Na$_8$SeO$_3$ [Pm$\bar{3}$m]; PBEsol+D3(BJ) (remark: doubtful: it includes the strain energy of another functional's geometry); excess enthalpy over a mechanical mixture of Fm$\bar{3}$m Na$_2$Se and Fm$\bar{3}$m Na$_2$O 96.92 meV atom⁻¹
Mg2Zn4Se5Te [P3m1]; HISS; theoretical direct band gap 2.034 eV; direction-averaged hole mass m$_h$ (harmonic mean) 0.340 m0
Ge5SSe3Te [R3m]; r²SCAN; mean atomic volume 24.1 Å³/atom
Zr$_3$S$_2$Se$_4$ [P$\bar{3}$m1]; r²SCAN+rVV10 (remark: without LO-TO splitting); top zone-centre optical mode 328 cm⁻¹
AlPtCu$_4$ intermetallic [F$\bar{4}$3m]; EAM (force field); G$_{Hill}$ 56.90 GPa; E$_{VRH}$ 149.4 GPa; elastic constant C$_{11}$ 192.4 GPa; elastic constant C$_{12}$ 103.6 GPa; elastic constant C$_{44}$ 67.14 GPa; Poisson's ratio (Voigt–Reuss–Hill average) 0.313
titanium niobium aluminum carbide Ti$_3$Nb$_3$Al$_2$C$_4$ [P$\bar{3}$m1]; GGA-PBEsol; bulk modulus B$_0$ 188 GPa
ScRu2GeP [I4mm]; GGA-PBEsol; elastic constant C$_{33}$ 286.5 GPa; elastic constant C$_{44}$ 56.03 GPa; Poisson's ratio (Voigt–Reuss–Hill average) 0.313; longitudinal wave speed c$_L$ in a polycrystal 6.136 km/s; polycrystalline transverse sound velocity 3.200 km/s; Θ$_D$ (elastic) 427.5 K
La$_3$As$_2$Se [Immm], with the lattice vectors of La$_3$As$_2$S; LAK; theoretical bandgap 0.00 eV